Calculated properties

gaseous Co(CO)(NO)(NMe3)⁺ (doublet, cation of: carbonyl(nitrosyl)(trimethylamine)cobalt) was studied in ωB97X-D3(BJ), where its center-to-ligand Co-C separation equals 1.927 angstrom, its shortest central atom–ligand distance d(Co–N) equals 1.840 angstrom, its max. central atom-ligand distance d(Co-N) equals 2.020 angstrom, its C-Co-N bond angle (min.) equals 102 degrees, its maximum C-Co-N angle equals 149 degrees and its θ_N-Co-N equals 108 degrees.
Within PBEsol ΔSCF on r2SCAN+rVV10 geometries, a Si atom (in H3OSi; bonded to 2 H and O, and to 2 O of the surface) of the adsorbed product of the step O-SiH2(NHtBu)* + H2O → O-SiH2(OH)* + tBuNH2 (earlier: SiH2(NHtBu)2 binds at O-H and loses NHtBu as tBuNH2) on hydroxylated monoclinic HfO2 (-111) facet with 2.3 terminal OH and 2.3 μ-OH groups per nm² (adsorbed at an areal density of 0.76/nm²) (remark: its lab check passed, but had no case like this; the product may have lower forms) is found to have a Si 2p3/2 binding energy (referenced to the vacuum level of the adsorbate-free surface, calibrated to one measured line) of 106.56 eV.
An O atom (bonded to 3 Ga and 1 Zn; 3.45 Å from the defect) at an O vacancy with one H 2.4 Å away (charge -1; as H on metal; the missing O was bonded to 3 Ga; the metals nearest to the vacant site are Ga at 1.4 Å, Zn at 2.0 Å, Ga at 2.3 Å, Zn at 3.0 Å and Ga at 3.2 Å) in amorphous indium gallium zinc oxide with an atomic ratio of In:Ga:Zn = 1:2:1 was studied in HSE06 on r2SCAN geometries (remark: such values missed their lab check; a learned potential made the glass; metals trap two of the electrons, and in HSE06 such forms are almost never as stable as charge +1; the sign means little, as η is near 1), where its ¹⁷O NMR quadrupolar coupling parameter C_Q equals -2.28 MHz.
The etch step (*Ge)2(*GeH)Ge(OH) + HCl(g) → (*Ge)(*GeH)GeCl(OH) + *GeH (HCl breaking the Ge-Ge back bond) on (OH + H)/Ge(100)-(2×1) (one pair on each dimer, every OH on the same side of the row) (Ge centre, initial d(Ge–O) = 1.80 Å, d(Ge–Ge) = 2.44, 2.45, 2.52 Å, breaking the bond initially 2.45 Å long, 1.28 nm² cell) was studied in RPBE//r2SCAN+rVV10 (remark: not checked against measurements), where its product energy relative to the separated reactants equals 0.39 eV and its E(product) − E(separated reactants) at the best site found equals 0.32 eV.
Within HSE06 hybrid DFT, lithium on the gallium site complexed with titanium on the gallium site in β-Ga2O3 in C2/m, monoclinic (charge +2, spin 3/2, on the Ga site with 4 O at a mean 1.84 Å and the Ga site with 6 O at a mean 2.00 Å, about Cs symmetry, nucleus: Ga with 6 O at 1.93 to 2.06 Å, 4.4 Å from the atom with the most spin, mean of 2 alike) (remark: the ground state is unsure) is found to have a ∫(ρ↑ − ρ↓) dV over the atom's Voronoi cell of -0.006 electrons, a s-projected spin magnetization within the atom's PAW sphere of -0.003 electrons and a local p-channel spin population (PAW-sphere projection) of -0.006 electrons.
Within r2SCAN+rVV10, the band of the torsion of OH bonded to Si (mixed with the motion of the slab's own bonds; skeletal bend at Si bonded to four O; the higher in wavenumber of 2 such; one mode per cell) at the reacting site after the step O-H* + SiMe3(OEt) → O-SiMe2(OEt)* + CH4 on a-SiO2 surface at a coverage of 4.1 OH/nm² (1.5 nm² per periodic cell) (remark: not checked against measurements; one small patch, and a learned potential made the glass; the product may have lower forms; less sure, as it couples to atoms that were held) is found to have an integrated IR absorption intensity per cell, polarised along the surface normal of 0.7 km/mol.
Within HSE06//r2SCAN+rVV10, a rearranged, initially bare monoclinic ZrO2(001) surface at an adsorbed HCl coverage of 8.4 nm⁻² (1.07 nm² slab cell) (remark: a rebuilt layer, which a real surface needn't reach) is found to have a valence band edge of the top half of the slab, referenced to the vacuum level of -8.85 eV and a LUMO level of the upper half of the slab relative to vacuum of -4.12 eV.
Within HSE06 hybrid DFT, hafnium on the indium site complexed with tungsten on the indium site in monoclinic InGaZnO4 in P2/m, monoclinic (with cation order, pair on In (6×O, ⟨d⟩ = 2.19 Å) and In (6×O, ⟨d⟩ = 2.19 Å), m = 1 μB (q = +3), 2 μB (q = +2), metastable structure for q = +2) (remark: the pair isn't bound at some charges; such energies were too low in their lab check) is found to have a vertical excitation energy from the defect level to the CBM, initial charge state +2 of 1.47 eV and a vertical transition energy for radiative hole capture, initial charge state +2 of 1.55 eV.
thermal-mode ALD Ru on Ru(10-15) (precursor: Ru(CH2C(CH3)C(CH3)CH2)(CO)3, co-reactant: O2) (doses: 10 Pa for 2 s then 100 Pa for 10 s, with 5 s purges, dmbd: 2,3-dimethylbutadiene) was studied in a mean-field microkinetic model on RPBE//rev-vdW-DF2 (worse than guessing on published processes) (remark: this model missed its lab check; every site acts as a step edge in the model; the precursor already loosens a ligand as it lands; the model has no sink for the precursor's carbon, so any that stays limits growth; saturation is unsure, as dense layers rebuild the surface; no growth of Ru, with solid RuO2 favoured; that may be false, as this functional puts deposition too far uphill), where its net Ru GPC at 100 °C equals 0.00 atoms/nm².
The band of the bend of CH bonded to two C and two Mo (the 7th highest in wavenumber of 7 such; 3 modes per cell) at the reacting site before the step C5H5* → C5H4* + H* (earlier: Cp is adsorbed alone) on bare molybdenum (110) substrate (1.1 nm² per periodic cell) was studied in rev-vdW-DF2 (remark: such values missed their lab check in r2SCAN+rVV10), where its harmonic band position averaged over modes with intensities as weights equals 750 cm-1.
Within r2SCAN ΔSCF on r2SCAN+rVV10 geometries, a C atom (bonded to H and 2 C; one of 2 alike) of intact adsorbed benzotriazole on bare Si(100) in the p(2×2) buckled-dimer reconstruction (adsorbed at an areal density of 0.85/nm²) (remark: not checked against measurements) is found to have an initial-state part of the C 1s shift (relative to C bonded to H and 2 C in gaseous benzotriazole, a mean over 2 such atoms) of 1.29 eV.
An In atom (bonded to 5 O; 2.79 Å from the defect) at an O vacancy (charge +2; the missing O was bonded to 3 In; nearest metals In at 2.3 Å, In at 2.7 Å, In at 2.8 Å, Zn at 2.9 Å and Zn at 3.0 Å) in amorphous InZnO_x (In/Zn = 2/1) was studied in r2SCAN meta-GGA (remark: not checked against measurements; a learned potential made the glass; includes a lasting rearrangement of the glass; without the cell's charged background, about 0.2 eV higher per unit of positive charge; with the core hole its sign may differ), where its initial-state ΔBE(In 1s) vs. the In mean in the defect-free film equals 0.22 eV and its change in the atom's initial-state In 1s binding energy on introducing the defect equals 0.46 eV.
Within r2SCAN+rVV10, the reaction In-O + H2 → In-H + H-O of one molecule with one In-O bond in amorphous In2O3 (at one 2.11 Å bond picked as typical, with the attacked In bonded to 5 O, and the leaving O to 4 In at angles of 99°, 117° and 126° to the bond) (remark: this method missed its lab check on reaction energies; a learned potential made the glass; other bonds change too; the search is unsure in glasses with a metal; reducing the cations instead may be far more favourable) is found to have a Δ_rE relative to the infinitely separated molecule and glass, negative if exoergic of 1.42 eV.
Within r2SCAN meta-GGA, the recoil ejection of WF from the surface of initially bare W(110), then modified (added F: 7.1 per nm²) (kick along the outward normal to the group WF as a whole with ligands that it shared with its neighbours, which has 10 W-W, 1 W-F and 1 F-W bonds to the surface and whose W lies 1.55 Å below the highest atom, 0.85 nm² cell at 0 K) is found to have a mean length of its W–W bonds with the surface prior to the kick of 2.92 angstrom, a W–F internuclear separation for the bond holding it to the surface before the recoil is applied of 2.35 angstrom, a F–W internuclear separation for the bond holding it to the surface before the recoil is applied of 2.09 angstrom, a d(W-F) within the group, prior to the kick of 2.14 angstrom, a pre-recoil total Bader charge of the fragment of -0.32 e and a QTAIM charge of the kicked W atom prior to the kick of 0.36 e.
the reaction AlH3(N(CH3)3)* → AlH2(N(CH3)3)* + H* on Al/Ni-terminated NiAl(110) precovered with 3.0 (EtCp) per nm² (slab cell with a surface area of 1.64 nm²) was studied in harmonic transition-state theory on rev-vdW-DF2 (remark: this method missed its lab check on clean surfaces' barriers; may be too fast, as any rise to the separated fragments isn't counted), where its base-10 logarithm of the forward reaction rate constant in s⁻¹ at 200 °C equals 12.0, its base-10 logarithm of the forward reaction rate constant in s⁻¹ at 300 °C equals 12.2 and its base-10 logarithm of the forward reaction rate constant in s⁻¹ at 400 °C equals 12.3.
Within PBEsol at r2SCAN's lattice, phosphorus on the silicon site complexed with a silicon vacancy defect in tetragonal HfSiO4 in I4_1/amd, tetragonal (charge -3, C1 symmetry, local vibrational mode: the only one) (remark: its lab check passed, but had no case like this; the structure may be metastable in r2SCAN; may lie within the host's longitudinal optical band) is found to have a harmonic frequency ω of 1134 cm-1.